Computed values

underdense amorphous InGaZnO4 of density 4.75 g/cm³, In atom (neighbours O at 2.05, 2.12, 2.16 and 2.24 Å; nearest metal Ga at 2.98 Å; 1.83 Å from the defect) with the most spin in its sphere at an O vacancy (charge +1; the missing O was bonded to 3 In; nearest metals In at 1.8 Å, In at 2.0 Å, In at 2.2 Å, Zn at 3.2 Å and Zn at 3.4 Å) by r2SCAN (remark: a learned potential made the glass; this form is never the stable one in HSE06) -> net s spin on the atom (in its PAW sphere) 0.078 electrons, net p spin on the atom (in its PAW sphere) 0.076 electrons, net d spin on the atom (in its PAW sphere) 0.006 electrons